DFT results

With HSE, we obtain for substitutional Zn (ZnC) in cubic diamond (carbon) (charge 0, spin 1, about C2v symmetry, nucleus: C with 4 C at 1.50 to 1.56 Å, 1.5 Å from the atom with the most spin, mean of 2 alike) a principal ¹³C hyperfine value (smallest in size) of -3.72 MHz, a principal ¹³C hyperfine value (middle in size) of -6.94 MHz, a principal ¹³C hyperfine value (largest in size) of -8.23 MHz and a core-polarization part of the isotropic ¹³C hyperfine coupling of -0.34 MHz.

Calculations on the band of the rock of CH3 bonded to N (the 2nd highest in wavenumber of 3 such; 2 modes per cell) at the reacting site after the step SiMe3(NMe2) → SiMe3* + NMe2* on uncovered (111) face of silver (1.2 nm² surface cell) with r²SCAN+rVV10 (remark: not checked against measurements; the product may have lower forms) yield an infrared intensity (per cell, field normal to the surface) of 0.1 km/mol.

With r²SCAN molecular dynamics, we obtain for the recoil ejection of HfF from the surface of amorphous HfO2 (6.7 OH per nm²) after substitution of F for OH at 6.7 per nm² (HfF (bridging ligands included) given a 25.7 eV kick normal to and out of the surface, 4 Hf-O, 2 Hf-F and 1 F-Hf bonds to the surface, Hf lying 3.49 Å below the top atom, 1.19 nm² lateral cell, 0 K, one MD run, desorbing fragment = kicked atoms with retained ligands, minus any that broke loose) (remark: a learned potential made the glass) a force pulling the departing fragment back (at 98.5 fs) of 0.88 eV/Å, a force pulling the departing fragment back (at 118.93 fs) of 0.43 eV/Å, a force pulling the departing fragment back (at 139.96 fs) of 0.72 eV/Å, a force pulling the departing fragment back (at 161.51 fs) of 0.48 eV/Å, a force pulling the departing fragment back (at 185.34 fs) of 2.42 eV/Å and a force pulling the departing fragment back (at 208.08 fs) of 1.52 eV/Å.

Calculations on an O atom (of a hydroxyl; neighbours Ga at 1.88 Å (which has 4 O), In at 2.22 Å (5 O); H at 0.978 Å; 0.98 Å from the defect) at interstitial H (charge +1; as a hydroxyl; nearest metals Ga at 2.3 Å, Zn at 2.5 Å, In at 2.6 Å, Ga at 3.0 Å and In at 3.2 Å) in amorphous In-Ga-Zn oxide (In:Ga:Zn = 2:3:1) (1 eV broadening, energy scale calibrated to ZnO's measured peak) with LAK with a full core hole on r²SCAN geometries (remark: not checked against measurements; a learned potential made the glass) yield a peak cross-section of the O K-edge absorption (1st of 2 peaks) of 1.53 Mb and a peak cross-section of the O K-edge absorption (2nd of 2 peaks) of 0.37 Mb.